Calculations on the H interstitial paired with an Y-for-Hf substitution in baddeleyite-type HfO2 (charge -1, spin 1/2, about C1 symmetry, nucleus: Hf with 7 O at 2.07 to 2.25 Å, 3.19 Å from the atom with the most spin) with HSE06 (remark: this charge is never the stable one) yield a spin density integrated over the atom's Voronoi cell of 0.164 electrons, a s contribution to the site's PAW-sphere spin magnetisation of 0.001 electrons, a PAW-sphere p spin population of the atom of 0.003 electrons and a d contribution to the site's PAW-sphere spin magnetisation of 0.135 electrons.
Calculations on a Cu-for-Si substitution in 3C-SiC (3C polytype, charge -2, spin 1/2, about C1 symmetry, nucleus: Si with 4 C at 1.83 to 1.91 Å, 3.05 Å from the atom with the most spin) with HSE06 yield a spin density integrated over the atom's Voronoi cell of 0.008 electrons, a s contribution to the site's PAW-sphere spin magnetisation of -0.001 electrons, a PAW-sphere p spin population of the atom of -0.001 electrons and a d contribution to the site's PAW-sphere spin magnetisation of 0.005 electrons.